Computed values

According to scalar-relativistic r2SCAN, the isolated neutral Ar–Ca diatomic system (lowest state found, E<sub>int</sub>/V<sub>nn</sub>, with V<sub>nn</sub> the nuclear repulsion energy) (remark: not checked against measurements) has a screening function (0.2 Å apart) of 0.274, a screening function (0.25 Å apart) of 0.220, a screening function (0.3 Å apart) of 0.178, a screening function (0.35 Å apart) of 0.142, a screening function (0.4 Å apart) of 0.116 and a screening function (0.45 Å apart) of 0.0958.

According to scalar-relativistic r2SCAN, an isolated pair of neutral Mn and W atoms (lowest electronic state found, the interaction energy over the bare nuclei's repulsion) (remark: not checked against measurements) has a screening function (0.3 Å apart) of 0.115, a screening function (0.35 Å apart) of 0.0888, a screening function (0.4 Å apart) of 0.0688, a screening function (0.45 Å apart) of 0.0538, a screening function (0.5 Å apart) of 0.0427 and a screening function (0.6 Å apart) of 0.0276.

According to scalar-relativistic r2SCAN, the isolated neutral Fe–Pb diatomic system (lowest state found, E<sub>int</sub>/V<sub>nn</sub>, with V<sub>nn</sub> the nuclear repulsion energy) (remark: not checked against measurements; lacks spin-orbit coupling, which matters here) has a screening function (1.6 Å apart) of 0.000703, a screening function (1.8 Å apart) of 0.000267, a screening function (2 Å apart) of 2.3e-05, a screening function (2.2 Å apart) of -9.88e-05 and a screening function (2.4 Å apart) of -0.000155.

According to scalar-relativistic r2SCAN, the isolated neutral N–Nb diatomic system (lowest state found, E<sub>int</sub>/V<sub>nn</sub>, with V<sub>nn</sub> the nuclear repulsion energy) (remark: not checked against measurements) has a screening function (0.45 Å apart) of 0.0886, a screening function (0.5 Å apart) of 0.0732, a screening function (0.6 Å apart) of 0.0505, a screening function (0.7 Å apart) of 0.0339, a screening function (0.8 Å apart) of 0.0218 and a screening function (0.9 Å apart) of 0.0135.

At the scalar-relativistic r2SCAN level, the isolated neutral K–Zn diatomic system (lowest state found, E<sub>int</sub>/V<sub>nn</sub>, with V<sub>nn</sub> the nuclear repulsion energy) (remark: not checked against measurements) shows a screening function (1.8 Å apart) of 0.00118, a screening function (2 Å apart) of 0.000784, a screening function (2.2 Å apart) of 0.000529, a screening function (2.4 Å apart) of 0.000343, a screening function (2.6 Å apart) of 0.000194 and a screening function (2.8 Å apart) of 9.04e-05.

At the scalar-relativistic r2SCAN level, the isolated neutral Sb–W diatomic system (lowest state found, E<sub>int</sub>/V<sub>nn</sub>, with V<sub>nn</sub> the nuclear repulsion energy) (remark: not checked against measurements; lacks spin-orbit coupling, which matters here) shows a screening function (1.8 Å apart) of 0.000260, a screening function (2 Å apart) of 3.48e-05, a screening function (2.2 Å apart) of -7.33e-05 and a screening function (2.4 Å apart) of -0.000116.

According to scalar-relativistic r2SCAN, the isolated neutral W–Os diatomic system (lowest state found, E<sub>int</sub>/V<sub>nn</sub>, with V<sub>nn</sub> the nuclear repulsion energy) (remark: not checked against measurements; lacks spin-orbit coupling, which matters here) has a screening function (1.8 Å apart) of -4.72e-05 and a screening function (2 Å apart) of -0.000105.

According to scalar-relativistic r2SCAN, the isolated neutral Na–Sn diatomic system (lowest state found, E<sub>int</sub>/V<sub>nn</sub>, with V<sub>nn</sub> the nuclear repulsion energy) (remark: not checked against measurements) has a screening function (0.6 Å apart) of 0.0460, a screening function (0.7 Å apart) of 0.0329, a screening function (0.8 Å apart) of 0.0243, a screening function (0.9 Å apart) of 0.0176, a screening function (1 Å apart) of 0.0123 and a screening function (1.1 Å apart) of 0.00861.

According to scalar-relativistic r2SCAN, the isolated neutral N–Ir diatomic system (lowest state found, E<sub>int</sub>/V<sub>nn</sub>, with V<sub>nn</sub> the nuclear repulsion energy) (remark: not checked against measurements; lacks spin-orbit coupling, which matters here) has a screening function (1.4 Å apart) of -0.000675 and a screening function (1.5 Å apart) of -0.00102.

According to scalar-relativistic r2SCAN, the isolated neutral B–Ga diatomic system (lowest state found, E<sub>int</sub>/V<sub>nn</sub>, with V<sub>nn</sub> the nuclear repulsion energy) (remark: not checked against measurements) has a screening function (0.35 Å apart) of 0.139, a screening function (0.4 Å apart) of 0.115, a screening function (0.45 Å apart) of 0.0946, a screening function (0.5 Å apart) of 0.0770, a screening function (0.6 Å apart) of 0.0505 and a screening function (0.7 Å apart) of 0.0342.

At the scalar-relativistic r2SCAN level, the isolated neutral Cs–Bi diatomic system (lowest state found, E<sub>int</sub>/V<sub>nn</sub>, with V<sub>nn</sub> the nuclear repulsion energy) (remark: not checked against measurements; lacks spin-orbit coupling, which matters here) shows a screening function (2 Å apart) of 0.000318, a screening function (2.2 Å apart) of 0.000165, a screening function (2.4 Å apart) of 8.07e-05, a screening function (2.6 Å apart) of 3.78e-05, a screening function (2.8 Å apart) of -3.89e-06 and a screening function (3 Å apart) of -2.94e-05.

At the scalar-relativistic r2SCAN level, an isolated pair of neutral F and W atoms (lowest electronic state found, the interaction energy over the bare nuclei's repulsion) (remark: not checked against measurements) shows a screening function (0.2 Å apart) of 0.217, a screening function (0.25 Å apart) of 0.166, a screening function (0.3 Å apart) of 0.129, a screening function (0.35 Å apart) of 0.0996, a screening function (0.4 Å apart) of 0.0783 and a screening function (0.45 Å apart) of 0.0625.

At the scalar-relativistic r2SCAN level, the isolated neutral Ti–Cd diatomic system (lowest state found, E<sub>int</sub>/V<sub>nn</sub>, with V<sub>nn</sub> the nuclear repulsion energy) (remark: not checked against measurements) shows a screening function (0.7 Å apart) of 0.0264, a screening function (0.8 Å apart) of 0.0180 and a screening function (0.9 Å apart) of 0.0126.

According to scalar-relativistic r2SCAN, the isolated neutral H–Fe diatomic system (lowest state found, E<sub>int</sub>/V<sub>nn</sub>, with V<sub>nn</sub> the nuclear repulsion energy) (remark: not checked against measurements) has a screening function (0.6 Å apart) of 0.0537, a screening function (0.7 Å apart) of 0.0351, a screening function (0.8 Å apart) of 0.0222, a screening function (0.9 Å apart) of 0.0127, a screening function (1 Å apart) of 0.00556 and a screening function (1.1 Å apart) of 0.000304.

At the scalar-relativistic r2SCAN level, the isolated neutral C–Hf diatomic system (lowest state found, E<sub>int</sub>/V<sub>nn</sub>, with V<sub>nn</sub> the nuclear repulsion energy) (remark: not checked against measurements) shows a screening function (0.2 Å apart) of 0.223, a screening function (0.25 Å apart) of 0.169, a screening function (0.3 Å apart) of 0.132, a screening function (0.35 Å apart) of 0.104, a screening function (0.4 Å apart) of 0.0821 and a screening function (0.45 Å apart) of 0.0654.

At the scalar-relativistic r2SCAN level, the isolated neutral Ga–Cd diatomic system (lowest state found, E<sub>int</sub>/V<sub>nn</sub>, with V<sub>nn</sub> the nuclear repulsion energy) (remark: not checked against measurements) shows a screening function (1.3 Å apart) of 0.00261, a screening function (1.4 Å apart) of 0.00182, a screening function (1.5 Å apart) of 0.00128, a screening function (1.6 Å apart) of 0.000887, a screening function (1.8 Å apart) of 0.000413 and a screening function (2 Å apart) of 0.000169.

At the scalar-relativistic r2SCAN level, the isolated neutral Y–Mo diatomic system (lowest state found, E<sub>int</sub>/V<sub>nn</sub>, with V<sub>nn</sub> the nuclear repulsion energy) (remark: not checked against measurements) shows a screening function (1.3 Å apart) of 0.00254, a screening function (1.4 Å apart) of 0.00165, a screening function (1.5 Å apart) of 0.00103, a screening function (1.6 Å apart) of 0.000603, a screening function (1.8 Å apart) of 0.000140 and a screening function (2 Å apart) of -6.4e-05.

According to scalar-relativistic r2SCAN, the isolated neutral Mg–Ga diatomic system (lowest state found, E<sub>int</sub>/V<sub>nn</sub>, with V<sub>nn</sub> the nuclear repulsion energy) (remark: not checked against measurements) has a screening function (0.5 Å apart) of 0.0692, a screening function (0.6 Å apart) of 0.0486, a screening function (0.7 Å apart) of 0.0344, a screening function (0.8 Å apart) of 0.0234, a screening function (0.9 Å apart) of 0.0160 and a screening function (1 Å apart) of 0.0112.

According to scalar-relativistic r2SCAN, the isolated neutral Ne–Al diatomic system (lowest state found, E<sub>int</sub>/V<sub>nn</sub>, with V<sub>nn</sub> the nuclear repulsion energy) (remark: not checked against measurements; the basis may hold a barely bound electron too tightly) has a screening function (0.125 Å apart) of 0.459.

According to scalar-relativistic r2SCAN, the isolated neutral V–Pt diatomic system (lowest state found, E<sub>int</sub>/V<sub>nn</sub>, with V<sub>nn</sub> the nuclear repulsion energy) (remark: not checked against measurements; r2SCAN's free V atom has a configuration that isn't the lowest in CCSD(T); lacks spin-orbit coupling, which matters here) has a screening function (1 Å apart) of 0.00551, a screening function (1.1 Å apart) of 0.00366, a screening function (1.2 Å apart) of 0.00238, a screening function (1.3 Å apart) of 0.00148, a screening function (1.4 Å apart) of 0.000866 and a screening function (1.5 Å apart) of 0.000446.

At the scalar-relativistic r2SCAN level, an isolated pair of neutral Li and Te atoms (lowest electronic state found, the interaction energy over the bare nuclei's repulsion) (remark: not checked against measurements) shows a screening function (0.1 Å apart) of 0.462, a screening function (0.125 Å apart) of 0.399, a screening function (0.15 Å apart) of 0.350, a screening function (0.2 Å apart) of 0.278, a screening function (0.25 Å apart) of 0.222 and a screening function (0.3 Å apart) of 0.176.